DFT results

Calculations on ZrNb$_{2}$O$_{7}$ (P2$_{1}$/c) with r²SCAN+rVV10 yield a ΔH$_{f}$ of -3.17 eV atom⁻¹. With r²SCAN+U+rVV10, we obtain for GeW$_{2}$O$_{7}$ (C2/c) a ΔH$_{f}$ of -2.02 eV atom⁻¹.